Simulation summary

## DyGa2 (P6/mmm)
r2SCAN results
theoretical density: 8.12 g/cm^3
decomposition energy (negative if stable): -76 meV atom⁻¹
D(E_F): 0.35 per eV per atom

## BiMg2O4 (P2221)
HSE06 with spin-orbit coupling results
calculated bandgap energy: 1.40 eV

## Rh2O3(II)-type Ga₂O₃
r2SCAN results
calculated bandgap energy: 3.25 eV
experiment: Ga2O3 (C2/m): band gap = 4.9 eV (bulk)

## monoclinic Ag1 Ga1 Mg1 Te3 (Cm)
G0W0@r2SCAN (with r2SCAN's spin-orbit coupling added) results
smallest direct bandgap in single-shot GW (G₀W₀) with spin–orbit effects: 1.19 eV
calculated G₀W₀+SOC gap difference E_g(direct) − E_g(fundamental): 0.00 eV